Simulation summary

Q: What does r2SCAN+SOC give for TlYP₂S₆ (space group P2₁, #4)?
A: The band gap E_g including spin-orbit coupling (r2SCAN) is 2.45 eV.

Q: What does DFT (r2SCAN) give for NiSiAsP2 (space group Cm)?
A: The product of resistivity and electron mean free path along the least favourable axis is 22.6 ×10⁻¹⁶ Ω m².

Task: estimate the DFT (r2SCAN) result for V₂MnIr₂CuAl₂ (space group P-4m2, #115).
Answer: V 3d electron count per atom (filled states) 3.9, occupied V 3d band center relative to the Fermi level -2.39 eV, Mn 3d electron count per atom (filled states) 5.8, occupied Mn 3d band center relative to the Fermi level -2.50 eV, Ir 5d electron count per atom (filled states) 8.0 and occupied Ir 5d band center relative to the Fermi level -3.94 eV

Q: What does DFT (r2SCAN) give for Ti₂VAl intermetallic (space group P4/mmm, #123)?
A: The mean Bader atomic volume of titanium is 12.9 Å3, the mean Bader atomic volume of vanadium is 17.7 Å3 and the mean Bader atomic volume of aluminum is 20.2 Å3.

Task: estimate the DFT (r2SCAN) result for La₂Mg₄RuIr intermetallic (space group Amm2, #38).
Answer: imaginary part of the interband dielectric function at 0.5 eV 73, imaginary part of the interband dielectric function at 0.75 eV 37, imaginary part of the interband dielectric function at 1 eV 26, imaginary part of the interband dielectric function at 1.25 eV 23, imaginary part of the interband dielectric function at 1.5 eV 21 and imaginary part of the interband dielectric function at 2 eV 17

Q: What does DFT (r2SCAN) give for Sc3TiGa12 (space group P4/mmm)?
A: The mean Bader atomic volume of scandium is 11.1 Å3, the mean Bader atomic volume of titanium is 11.4 Å3 and the mean Bader atomic volume of gallium is 18.3 Å3.

Task: estimate the DFT (r2SCAN) result for Sc2RhB6 (space group Pbam).
Answer: product of resistivity and electron mean free path along the least favourable axis 27.1 ×10⁻¹⁶ Ω m²

Q: What does r2SCAN+U give for Rb₄CoO₄ (rubidium cobalt oxide) (space group P4₂/nmc, #137)?
A: The average Bader charge of Rb is 0.83 e, the average Bader charge of Co is 1.65 e and the average Bader charge of O is -1.24 e.